1. BaHgO2 in R-3m: r2SCAN meta-GGA formation energy -1.78 eV/atom
2. KY(SeO₄)₂ in I4̄, no. 82: r2SCAN meta-GGA formation energy -1.65 eV/atom
3. Hf2ZnN in Cmcm: r2SCAN meta-GGA formation energy -1.12 eV/atom
4. CaMg₆Ga₂ in R3̄m, no. 166: r2SCAN meta-GGA formation energy -0.04 eV/atom
5. Rb₂CuTaSe₄ in Fddd, no. 70: r2SCAN meta-GGA formation energy -1.14 eV/atom
6. FeSn2 in I4/mcm: r2SCAN meta-GGA formation energy 0.12 eV/atom
7. PbCu₂Te₃ in Imm2, no. 44: r²SCANh formation energy -0.17 eV/atom
8. CaBi2Ta2O9 in Cmc21: r2SCAN meta-GGA formation energy -2.61 eV/atom